Calculated properties

Within DFT-PBEsol, Nb1 Se4 Ta4 (space group I4/m) is found to have an average DOS within approximately ±0.4 eV of the Fermi level of 0.507 states/eV per atom and a mixing energy relative to Nb5Se4 and Ta5Se4 in the I4/m structure of 18.22 meV per atom.
the Au1 Ba1 Sb1 Te3 (010) surface (space group P21/m) (4.4 Å film) was studied in DFT-r2SCAN, where its mean distance to the closest neighbouring atom equals 2.817 Å, its separation of the film's two opposite outermost atomic planes equals 3.595 Å and its shortest interatomic distance d_min equals 2.710 Å.
Within DFT-HSE06, K1 P1 Pb1 (space group P63mc) is found to have a computed largest spacing between adjacent energy levels near the Fermi level of 0.883 eV and a computed ε(lowest unoccupied) − ε(highest occupied) of 0.883 eV.
Within HISS, Ti2NiAl3 (space group P63/mmc) is found to have an average DOS within approximately ±0.4 eV of the Fermi level of 0.248 states/eV per atom, a spin polarization near the Fermi level of 1.98 % and a maximum site-projected spin moment of 1.255 Bohr magnetons.
A neutral N interstitial in ZnGa2SnN4 (space group Pmm2) (32-atom cell) was studied in HISS, where its computed ε(lowest unoccupied) − ε(highest occupied) equals 1.118 eV, its total spin moment ms of the cell equals 1 Bohr magnetons and its maximum site-projected spin moment equals 0.243 Bohr magnetons.
Hg substituting for Al (site 6 of 9) in Al9 Cu2 Pt4 (space group P3m1) (1 in 27) was studied in PET-OMat-S (machine-learned potential), where its substitution energy equals 1.18 eV.
Within PET-OMat-S (machine-learned potential), Se substituting for S (next to 1 Ag, 2 Y and 1 Zr) in Ag1 S4 Y1 Zr1 (space group Imma) (1 in 16) is found to have a substitution energy of 0.39 eV.
Within DFT-r2SCAN, the Cs2 F6 Rb1 Sc1 (110) surface (space group Fm-3m) (9.9 Å film) is found to have a surface energy of 0.32 J/m2.
Within DFT-PBEsol, Pt substituting for Rh (site 1 of 2) in Al2 Co1 Cr1 Rh2 Ti2 (space group P-4m2) (1 in 8) (remark: doubtful) is found to have an average DOS within approximately ±0.4 eV of the Fermi level of 0.548 states/eV per atom, a total spin moment ms of the cell of 2.94 Bohr magnetons and a maximum site-projected spin moment of 1.559 Bohr magnetons.
A neutral vacancy on the Mo sublattice in Ge6 Mo2 Ti1 (space group C222) (36-atom cell, from the pure elements) was studied in MACE-MPA-0 (machine-learned potential), where its ΔEf equals 1.53 eV.
The (100) surface of V2AuS4 (space group Imm2) (4.7 Å film) was studied in r2SCAN+rVV10, where its average DOS within approximately ±0.2 eV of the Fermi level equals 0.578 states/eV per atom.
Sc substituting for Ca in orthorhombic CaVO3 (space group Pnma) (1 in 8) was studied in HSE12, where its maximum site-projected spin moment equals 1.213 Bohr magnetons.
Zr2InAl (space group Pmmm) was studied in AM05, where its average DOS within approximately ±0.2 eV of the Fermi level equals 0.744 states/eV per atom, its average band velocity magnitude at EF equals 4.001 10⁵ m/s, its polycrystalline shear modulus in the Voigt-Reuss-Hill approximation equals 53.57 GPa, its VRH-averaged elastic modulus E equals 137.7 GPa, its Hill-averaged Poisson ratio equals 0.285 and its vL (polycrystal) equals 5.164 km/s.
Within DFT (LDA), Te substituting for Cd in Cd1 In2 O4 (space group I41/amd) (1 in 4) is found to have a total spin moment ms of the cell of 0.077 Bohr magnetons and a maximum site-projected spin moment of 0.024 Bohr magnetons.
Within MACE-MPA-0 (machine-learned potential), the (001) surface of Ag4SnSe5 (space group I4/m) (5.5 Å film) is found to have a surface energy of 0.23 J/m2.
Within rev-vdW-DF2, Pb substituting for Bi in Bi1 Cu2 O4 (space group C2/c) (1 in 4) (remark: doubtful: it includes the strain energy of another functional's geometry) is found to have a substitution energy of 0.79 eV.